DFT results

When substitutional Au neighboring interstitial F in Si-I (in its lowest form at each charge) is calculated with HSE06 (remark: it may have changed its form), the strain-induced change in formation energy of the defect in charge state -1 with the Fermi level at the valence band maximum, most favourable orientation, (001) biaxial strain of -2% is 82 meV.